rhombohedral Tl2VTe3O12 (R-3m)
functional: DFT-r2SCAN
Vzz(Te): -16.9 ×10²¹ V/m²
η of the EFG at Te: 0.24

orthorhombic Y4Ni3Au (Pmm2)
functional: DFT-r2SCAN
K0: 83 GPa

tetragonal Ta4Nb5In (P4/mmm)
functional: DFT-r2SCAN
Ta 5d contribution to N(EF) in states per eV per Ta atom: 0.87
Nb 4d contribution to N(EF) in states per eV per Nb atom: 0.94
In 5s contribution to N(EF) in states per eV per In atom: 0.018
In 5p contribution to N(EF) in states per eV per In atom: 0.27

tetragonal Mg4Ag5Sn (P4/mmm)
functional: DFT-r2SCAN
mean atomic volume: 18.7 Å³/atom

TiVSe4 (P2/m)
functional: r2SCAN+rVV10
elastic stiffness constant C46: 4.5 GPa

La5Ni2In (I4/mcm)
functional: DFT-r2SCAN
fractional change in magnetic moment per fractional change in volume: 2.70
inverse volume compressibility: 43.9 GPa

tetragonal Ti5FeSb2 (I4/mcm)
functional: DFT-r2SCAN
magnitude of the Fe spin magnetic moment with spin-orbit coupling: 2.29 μ_B
total spin magnetic moment with spin-orbit coupling: 2.42 μB per formula unit

orthorhombic ZrNiAs (Pnma)
functional: DFT-r2SCAN
interband ε2 at 0.5 eV: 43
interband ε2 at 0.75 eV: 33
interband ε2 at 1 eV: 25
interband ε2 at 1.25 eV: 20
interband ε2 at 1.5 eV: 20
interband ε2 at 2 eV: 19

NiAs-type AlAs (P63/mmc)
functional: DFT-r2SCAN
absorption cross section per unit volume of a small sphere in water from 400 to 700 nm: 7.9 μm²/μm³
absorption cross section per unit volume of a small sphere in water from 700 to 1350 nm: 1.5 μm²/μm³

MgRu2As2 (I4/mmm)
functional: DFT-r2SCAN
unscreened plasma energy of the conduction electrons: 3.94 eV
minimum unscreened plasma energy over polarizations: 3.76 eV
lowest plasmon energy ħω_pl: 18.09 eV
solar-weighted absorptance of an optically thick sample: 54 %
daylight transmission at 10 nm thickness: 27 %
hyperbolic spectral bandwidth Δ(ħω): 0.00 eV

triclinic C18H15FN2O2 (P-1)
functional: DFT-HSE06
theoretical band gap Eg: 3.84 eV

orthorhombic BaSnBi2 (Cmcm)
functional: r2SCAN+rVV10
remark: metallic, and in good metals electrons carry most of the heat
B/G: 4.31
longitudinal sound velocity vL: 2.50 km/s
transverse sound velocity: 1.05 km/s
Debye velocity: 1.19 km/s
T_Debye: 109 K
lower limit of lattice thermal conductivity: 0.24 W/(m·K)

tetragonal MgCrRh14 (P4/mmm)
functional: DFT-r2SCAN
magnetization M: 0.00 μ_B/atom

cubic ZnNpF6 (Fm-3m)
functional: r2SCAN+U
m(Np): 2.58 μ_B

orthorhombic BaPtBi2 (Cmmm)
functional: r2SCAN+rVV10
interband ε2 at 0.5 eV: 24
interband ε2 at 0.75 eV: 17
interband ε2 at 1 eV: 29
interband ε2 at 1.25 eV: 29
interband ε2 at 1.5 eV: 19
interband ε2 at 2 eV: 18

orthorhombic HfFe4Si2 (Pnnm)
functional: DFT-r2SCAN
hafnium 5d occupation number per atom: 3.2
occupied Hf 5d band centre relative to EF: -3.00 eV
iron 3d occupation number per atom: 6.8
occupied Fe 3d band centre relative to EF: -2.77 eV
silicon 3p occupation number per atom: 3.2
occupied Si 3p band centre relative to EF: -4.24 eV

tetragonal Mg30NiFeO32 (P4/mmm)
functional: DFT-HSE06
largest sphere-integrated Fe moment magnitude: 3.43 μ_B
largest sphere-integrated Ni moment magnitude: 1.69 μ_B

orthorhombic Y3Pt (Pnma)
functional: DFT-r2SCAN
N(EF) including spin-orbit coupling: 0.96 per eV per atom
cohesive energy per atom with spin-orbit coupling (SOC): 5.10 eV per atom

rhombohedral CsCa3Cu4Cl12 (R32)
functional: r2SCAN+U+rVV10
cesium 5p occupation number per atom: 6.0
occupied Cs 5p band centre relative to EF: -6.95 eV
copper 3d occupation number per atom: 9.7
occupied Cu 3d band centre relative to EF: -1.88 eV
chlorine 3p occupation number per atom: 5.7
occupied Cl 3p band centre relative to EF: -2.83 eV

tetragonal K5TlF8 (I-4)
functional: DFT-r2SCAN
hole effective mass in the ab plane: 8.5 m₀

monoclinic PtTiS4 (C2/m)
functional: r2SCAN+rVV10
mean atomic volume: 19.4 Å³/atom

tetragonal TiNi3Pt4 (I4/mmm)
functional: DFT-r2SCAN
titanium 3d occupation number per atom: 2.8
occupied Ti 3d band centre relative to EF: -3.07 eV
nickel 3d occupation number per atom: 8.8
occupied Ni 3d band centre relative to EF: -1.97 eV
platinum 5d occupation number per atom: 9.0
occupied Pt 5d band centre relative to EF: -3.93 eV

monoclinic La2MnFe2 (C2/m)
functional: DFT-r2SCAN
dNN(Fe–Fe): 2.44 Å
minimum manganese–iron bond distance d_min: 2.62 Å
minimum lanthanum–iron bond distance d_min: 2.97 Å

Y2ScCu4Si4 (Immm)
functional: DFT-r2SCAN
unscreened plasma energy of the conduction electrons: 3.16 eV
minimum unscreened plasma energy over polarizations: 2.37 eV
lowest plasmon energy ħω_pl: 15.96 eV
solar-weighted absorptance of an optically thick sample: 50 %
daylight transmission at 10 nm thickness: 25 %
hyperbolic spectral bandwidth Δ(ħω): 0.00 eV